interstitial H near the interface of nitrided SiO2 on 4H-SiC(11-20), depth of 3.8 Å in amorphous SiO2 from interface 2, 1 N neighbor(s) in charge state +1, 1 Si neighbor(s) in charge state -1
functional: HSE06
remark: one site in one model; one charge is only metastable; its depth differs with its charge; this method missed its lab check
Et − Ev (+1/0), 4H-SiC: 4.01 eV
depth of the +1/0 charge transition level below the conduction band edge of 4H-SiC: -0.87 eV
ε(+1/0) − E_VBM, a-SiO2: 6.59 eV
EC − Et (+1/0, a-SiO2): 0.89 eV